## M-TaYO4
r²SCAN results
average bond length from Ta to its 4 closest atoms: 1.901 angstrom

## Y4TaSbNb2O16 in C2
PBEsol results
average bond length from Ta to its 4 closest atoms: 1.912 angstrom
average bond length from Sb to its 4 closest atoms: 1.947 angstrom